According to r²SCAN, V2MnCo9 (P4/mmm, no. 123) has a DOS(EF) of 0.85 per eV per atom.
At the HSE06 level, Na2TbScSe4 (P2/m, no. 10) (remark: 4f levels left out) shows a calculated lowest direct bandgap of 2.37 eV.
According to r²SCAN+rVV10, BaSr3Pd (Pmn21, no. 31) has a cell volume per atom of 46.9 Å^3/atom.
According to r²SCAN, W2Ni5Pt5 (C2/m, no. 12) has a W 5d orbital occupancy per atom of 4.9, a centre of gravity of the occupied W 5d states with respect to the Fermi energy of -3.95 eV, a Ni 3d orbital occupancy per atom of 8.8, a centre of gravity of the occupied Ni 3d states with respect to the Fermi energy of -1.83 eV, a Pt 5d orbital occupancy per atom of 8.9 and a centre of gravity of the occupied Pt 5d states with respect to the Fermi energy of -4.34 eV.
According to r²SCAN+U, Rb2TlFeF6 (P21/c) has an energy separation to the next valence band of the same spin of 0.00 eV.
At the r²SCAN level, Sc4TiIn5 (P4/mmm) shows a C11 of 125 GPa, a C12 of 49.6 GPa, a C13 of 52.0 GPa, a C33 of 130 GPa, a C44 of 64.3 GPa and a C66 of 47.5 GPa.
According to r²SCAN, Y2TiAlN (P4/mmm, no. 123) has a reflectance at 450 nm of 47 %, a reflectance at 550 nm of 47 %, a reflectance at 633 nm of 50 % and a reflectance at 650 nm of 50 %.
At the r²SCAN shifted to the HSE06 gap level, Eu6PoO12 (R-3, no. 148) shows a refractive index at 589 nm (E ⊥ c) of 2.46 and a refractive index nc at 589 nm of 2.47.
At the r²SCAN level, VPt12Ga3 (P4/mmm, no. 123) shows a Ga 4p orbital occupancy per atom of 2.1 and a centre of gravity of the occupied Ga 4p states with respect to the Fermi energy of -5.02 eV.
According to r²SCAN, UCoSn (P-62m, no. 189) has a dNN(Co–Sn) of 2.67 Å and a dNN(U–Co) of 2.92 Å.
At the r²SCAN level, BaTaF7 (Pa-3, no. 205) shows a Pugh's ratio B/G of 2.02, a longitudinal sound velocity of 3.76 km s⁻¹, a shear sound velocity of 2.05 km s⁻¹, an average sound velocity of 2.29 km s⁻¹, a Debye temp. of 286 K and a κL,min of 0.77 W/m·K.
At the r²SCAN+rVV10 level, Sr4SbI5 (C2/m, no. 12) shows an average QTAIM charge of Sr of 1.50 e, an average QTAIM charge of Sb of -1.99 e and an average QTAIM charge of I of -0.80 e.